Computed values

| formula | symmetry | method | remark | E_form [eV atom⁻¹] |
|---|---|---|---|---|
| InH3 | Immm | r2SCAN+D3(BJ) | - | 0.37 |
| Pt3NbS8 | P-3m1 | r2SCAN+rVV10 | - | -0.60 |
| V2PdAuS4 | P-3m1 | GGA-PBEsol | - | -0.82 |
| TiTaPtAl5 | P4/mmm | GGA-PBEsol | - | -0.39 |
| Sn2O | P-3m1 | RPA@r2SCAN | - | -0.45 |
| HgAgCuSiTe4 | I-4 | LDA | - | -0.06 |
| RhRuSr2Ge2 | P-4m2 | PET-OMat-S (machine-learned potential) | doubtful: it relaxed to a cell whose proportions differ from the given one's by over 8% | -0.59 |
| H4SnN2F2 | C2/m | RPA@r2SCAN | - | -0.98 |
| Zn2HgCdTe4 | P3m1 | GGA-PBEsol | - | -0.31 |
| ordered PdIn0.5Al0.5 | P4/mmm | WC | - | -0.72 |
| In4Sb3P | Cm | GGA-PBEsol | - | -0.06 |
| In2CdGeAs4 | I-42m | LDA | - | -0.13 |
| Sn2Zn2As3Sb | C2 | GGA-PBEsol | - | -0.11 |
| Cu4ZrCd | F-43m | GGA-PBEsol | - | -0.18 |
| AuRh2Mg3 | Cmmm | HSE06 | doubtful: it includes the strain energy of another functional's geometry | -0.68 |
| Al6Ni3CoTi2 | I4mm | GGA-PBEsol | - | -0.57 |